Formula; Case; Method; Remark; Change from the bulk in the spacing between cation layers 1 and 2 (counted from the face with the higher vacuum level) [%]; Change from the bulk in the spacing between cation layers 2 and 3 (counted from the face with the higher vacuum level) [%]; Change from the bulk in the spacing between cation layers 3 and 4 (counted from the face with the higher vacuum level) [%]; Change from the bulk in the spacing between cation layers 4 and 5 (counted from the face with the higher vacuum level) [%]; Change from the bulk in the spacing between cation layers 5 and 6 (counted from the face with the higher vacuum level) [%]
a free-standing (010) film of 6 cation layers cut from antipolar orthorhombic (Pbca) Hf0.5Zr0.5O2; indexed on a 10.0 × 5.2 × 5.1 Å cell, Hf and Zr in alternate planes, with 2 × (O replaced by NH) on each face per 51 Å² cell; r2SCAN+rVV10; "not checked against measurements; sensitive to the arrangement of H"; -6.2; 0.5; 0.1; 0.6; -6.5